DFT results

B2 AuZn [Pm-3m] / PBEsol / density 14.29 g/cm³ / mean distance to the nearest neighbour 2.706 Å / lattice constant a 3.124 Å / mean distance from the Au site to its 8 nearest neighbours 2.706 Å [measured: a = 3.15 Å (β' cP2)]